Calculated properties

- SnVHf₁₀Sb₄ (C2), P_Sb center, 1 in 8: GGA-PBEsol substitutional energy -0.8 eV
- Pd9ZnBi2 (P4/mmm), neutral Pd-on-Bi antisite, 24-atom cell: HSE12 D(E) averaged from about 0.4 eV below to about 0.4 eV above EF 0.402 states/eV per atom
- Ga₆Ti₁₀C (P3̄1m), Ta_Ti center (site 1 of 3), 10% Ta: r²SCAN lattice parameter a 7.587 Å, lattice parameter c 5.309 Å, average of the 8 shortest interatomic distances from the doping site 2.697 Å, atomic volume change ΔΩ/Ω0 0.471 %
- Hf4Ti2OsRu (P4/mmm): SevenNet-l3i5 (machine-learned potential) average volume per atom 18 Å3/atom
- Mo₄TaSe₁₀ (P1): r²SCAN (remark: doubtful: it includes the strain energy of another functional's geometry) heat of formation -0.8 eV atom⁻¹
- Sn₂Ir₂Mg, (101̄0)-oriented film, about 12 Å thick (on the ordered crystal's own axes), with Co for the outermost Ir: r²SCAN D(E) averaged from about 0.2 eV below to about 0.2 eV above EF 0.471 states/eV per atom, near-EF spin polarization -10.67 %, largest local spin magnetic moment μ_spin 1.686 Bohr magnetons
- LiCrBr4, sheet: HISS calculated widest DOS gap near the Fermi level EF 2.936 eV, calculated E_gap (HOMO-LUMO) 2.936 eV, largest local spin magnetic moment μ_spin 3.058 Bohr magnetons
- In2Ga4P5As (P3m1), Pb substituting for Ga (site 2 of 4), 1 in 16: optB88-vdW (remark: doubtful: the moment doesn't fit the electron count, so bands are partly filled on this k-mesh) calculated E_gap (HOMO-LUMO) 0.000 eV